Computed values

Task: estimate the PBEsol result for BAl2P2As(100) in Imm2 (5.5 Å film).
Answer: ionization potential (IP) 5.40 eV

Q: What does PBEsol give for the (100) surface of HfNiSi2 in Pmn21 (7.7 Å film)?
A: The surface energy is 1.60 J/m2.